According to r²SCAN on HSE06 geometries, a native Si interstitial in 4H-SiC (4H polytype, charge +3, spin 1/2, about C3v symmetry, nucleus: Si with 4 C at 1.83 to 2.06 Å and 1 Si at 2.36 Å, 2.36 Å from the atom with the most spin, mean of 3 alike) (remark: this charge is never the stable one) has a net unpaired spin inside the atomic Voronoi polyhedron of 0.036 electrons. According to DD-PBE0 on HSE06 geometries, a defect pair of a substitutional Al impurity and a substitutional In impurity in Si (charge -1, spin 1/2, about C3v symmetry, nucleus: Si with 3 Si at 2.33 to 2.34 Å and 1 In at 2.52 Å, 4.17 Å from the atom with the most spin, mean of 3 alike) has a net unpaired spin inside the atomic Voronoi polyhedron of 0.033 electrons. According to hybrid DFT (HSE06), a native O interstitial in ferroelectric orthorhombic HfO₂ (charge -1, spin 1/2, about C1 symmetry, nucleus: Hf with 8 O at 2.05 to 2.32 Å, 4.31 Å from the atom with the most spin) (remark: this charge is never the stable one; the electron may be partly the host's own) has a net unpaired spin inside the atomic Voronoi polyhedron of 0.018 electrons, a PAW-sphere p spin population of the atom of 0.002 electrons and a d-projected spin magnetization within the atom's PAW sphere of 0.015 electrons. At the DD-PBE0 on HSE06 geometries level, Mn at the Si position in beta-Si₃N₄ (charge 0, spin 3/2, about Cs symmetry, nucleus: Si with 4 N at 1.72 to 1.73 Å, 3.03 Å from the atom with the most spin) shows a net unpaired spin inside the atomic Voronoi polyhedron of 0.007 electrons.